When OsB (Immm) is calculated with MGGAC, the near-Fermi-level density of states (DOS, window half-width ≈ 0.2 eV) is 0.212 states/eV per atom and the mean Fermi velocity ⟨v_F⟩ is 8.226 10⁵ m/s.
When MgPdAgIn (F-43m) is calculated with r²SCAN, the near-Fermi-level density of states (DOS, window half-width ≈ 0.2 eV) is 0.281 states/eV per atom, the mean Fermi velocity ⟨v_F⟩ is 12.54 10⁵ m/s, the Drude plasma energy ħω_p averaged over directions is 8.162 eV and the ρ × λ (directional average) is 9.328 10⁻¹⁶ Ω m².